Calculated properties

Task: estimate the DFT (PBEsol) result for monoclinic Rb2TeBr4I2 in C2/m, #12 (remark: without LO-TO splitting).
Answer: highest optical phonon frequency at Γ 189 cm-1

Q: What does TASK give for CdHg2ZnS4 in Cm (-1% uniaxial strain along [100])?
A: The calculated band gap is 1.46 eV.

Q: What does BEEF-vdW give for triclinic SeAt in P-1, #2?
A: The average volume per atom is 48.0 Å³ per atom.

Task: estimate the DFT (PBEsol) result for Ba2Ca2ZnCdS6 in Amm2.
Answer: average volume per atom 24.3 Å³ per atom

Task: estimate the r²SCAN+D3(BJ) result for rhombohedral BeZnSeTe in R3m, #160.
Answer: calculated band gap 1.94 eV

Q: What does PET-OMat-S (machine-learned potential) give for orthorhombic SrYCuSe3 in Cmcm, #63?
A: The minimum optical phonon frequency ω_min at the Γ point (imaginary modes negative) is 49.16 cm-1.

Task: estimate the DFT (PBEsol) result for rhombohedral HgBe4STe4 in R3m, #160 (remark: doubtful).
Answer: electron effective mass m* 0.49 m_e

Task: estimate the DFT-LDA result for rhombohedral CaYSeS in R3m, #160.
Answer: electronic DOS in a window of about ±0.2 eV centered on the Fermi energy 0.334 states/eV per atom and Fermi velocity averaged over the Fermi surface 6.518 10⁵ m/s

Q: What does MS-PBEl give for orthorhombic cobalt phosphosulphide (CoPS) in Pmn2_1, #31 (-2% [100] uniaxial strain)?
A: The E_strained − E_unstrained is 4.431 meV/atom and the tension-positive uniaxial stress is -5.118 GPa.

Task: estimate the DFT (PBEsol) result for Fe2In3 in P-3m1.
Answer: magnetic moment per atom 0.85 μB/atom

Task: estimate the r2SCAN meta-GGA result for tetragonal Nb4Mo in I4/m, #87 (+0.5% biaxial strain parallel to (001)).
Answer: minimum optical phonon frequency ω_min at the Γ point (imaginary modes negative) 161.8 cm-1

Q: What does r2SCAN meta-GGA give for orthorhombic Y2ScNiCu2Al3 in Amm2, #38?
A: The cell parameter a is 3.960 Å, the lattice constant b is 11.92 Å, the unit-cell parameter c is 6.858 Å, the ρ_calc is 5.024 g/cc and the average nearest-neighbor distance is 2.650 Å.

Task: estimate the SCAN+rVV10 result for Be4Te3O in P-43m.
Answer: E_mix (ref. BeTe and BeO, both F-43m) 431.2 meV/atom

Q: What does r2SCAN meta-GGA give for hexagonal AgCuAl2O4 in P-6m2, #187 (-3.6% biaxial strain parallel to (0001))?
A: The cell parameter a is 2.761 Å, the unit-cell parameter c is 11.89 Å, the ρ_calc is 6.121 g/cc, the average nearest-neighbor distance is 1.899 Å, the shortest bond length from Al to its first coordination sphere is 1.872 Å and the d_max from Al to its first coordination shell is 1.874 Å.

Task: estimate the DFT (PBEsol) result for monoclinic VW2 in C2/m, #12.
Answer: minimum optical phonon frequency ω_min at the Γ point (imaginary modes negative) 150.5 cm-1

Q: What does HSE06 hybrid DFT give for hcp cadmium metal (uniaxially strained by -2.25% along [11-20], zero transverse strain)?
A: The electronic DOS in a window of about ±0.2 eV centered on the Fermi energy is 0.246 states/eV per atom.